Simulation summary

Within a photodiode's simulation (drift-diffusion, with HSE06's gap and carriers and r2SCAN's spectrum), rhombohedral In2Al3BiSb4 in R3m (wavelength: 980, thickness: 1000, diameter: 20, bias: 1, gap: HSE06, bands: hse06) is found to have a photodetector bandwidth of 44.35 GHz, a quantum efficiency η at λ = 980 nm of 76 %, an efficiency-bandwidth product of 33.53 GHz and a photocurrent density at saturation of 4205.2 A/cm².

trigonal ScAlTeO6 in P-31c was studied in HSE06, where its largest principal value of the lattice thermal conductivity tensor at 300 K (HSE06, phonon BTE) equals 14.16 W/mK.

orthorhombic GeSi5 in Pmma was studied in DD-RSH-CAM with spin-orbit coupling, where its calculated DD-RSH-CAM direct–fundamental gap difference Eg,dir − Eg equals 0.07 eV.

Within strained cells' levels (r2SCAN, without spin-orbit coupling), rhombohedral Bi2TeS2 in R3m is found to have a DP constant for holes of 3.4 eV.

Within HSE06, monoclinic ZnBeSi2N4 in Pc is found to have a net magnetization of 0.0 μB per atom.

orthorhombic GaVO4 in Cmcm was studied in r2SCAN, where its volume per atom equals 11 Å3/atom.

Within r2SCAN, orthorhombic ScPtAl in Cmcm is found to have a lowest principal value of ρe-ph at 300 K from the r2SCAN functional of 22.14 micro-ohm cm, a ratio of the largest to the smallest principal resistivity calculated with r2SCAN of 1.65, a r2SCAN electron-phonon resistivity at 77 K in the Ziman approximation of 4.47 micro-ohm cm, a temperature coefficient of resistivity (TCR) due to electron-phonon scattering at 300 K, calculated with r2SCAN of 0.365 % per K, a Drude relaxation time at 300 K (r2SCAN) of 9.6 fs and an intraband plasma energy at the r2SCAN level of 4.25 eV.

cubic RbReN2 in Fd-3m was studied in r2SCAN, where its net magnetization equals 0.0 μB per atom.

Within r2SCAN, hexagonal Rb10Pt9S14 in P63/mmc is found to have a net magnetization of 0.0 μB per atom.

Within r2SCAN+D4, rhombohedral Ti in R-3m is found to have an E_form of 0.1 eV per atom.

Within Meep, on r2SCAN+U with the gap of HSE06, rhombohedral Li2SnMoO6 in R3 is found to have a wire-grid polarizer extinction ratio at 248 nm of 34.1 dB and a pass-axis transmittance of the wire grid at 248 nm of 44 %.

monoclinic Sr2W2O7 in C2/c was studied in r2SCAN+U, where its net magnetization equals 0.2 μB per atom.